Calculated properties

BaGa2O4 in I41/a was studied in SevenNet-l3i5 (machine-learned potential) (remark: without LO-TO splitting), where its ω_max(Γ) equals 623 cm-1.